* Ag<sub>2</sub>Br<sub>6</sub>Ru [R-3], free-standing 2D crystal, 2-layer: BEEF-vdW maximum atom-resolved spin moment 1.225 μ_B
* CrB-type manganese monoboride, C-on-B substitution (CB), doped with 25% carbon: GGA-PBEsol electronic density of states near the Fermi level (within about 0.4 eV) 0.617 states/eV per atom, spin polarisation of the electronic states near the Fermi level 10.42 %, total spin magnetic moment of the cell 6.488 μ_B, maximum atom-resolved spin moment 1.674 μ_B
* FeW<sub>3</sub> [Fm-3m]: GGA-PBEsol electronic density of states near the Fermi level (within about 0.2 eV) 0.604 states/eV per atom, mean magnitude of the group velocity on the Fermi surface 3.138 10⁵ m/s, spin polarisation of the electronic states near the Fermi level 21.46 %, maximum atom-resolved spin moment 1.977 μ_B, G<sub>VRH</sub> 118.0 GPa, Young's modulus E in the Hill approximation 311.8 GPa
* Nb2MoSi [P42/mmc]: r²SCAN elastic stiffness constant C<sub>33</sub> 424.6 GPa, elastic stiffness constant C<sub>44</sub> 105.0 GPa, ν<sub>VRH</sub> 0.268, speed of sound (longitudinal, polycrystalline) 6.763 km s⁻¹, S-wave velocity of the polycrystalline material 3.808 km s⁻¹, θ<sub>D</sub> from the mean sound velocity 502.4 K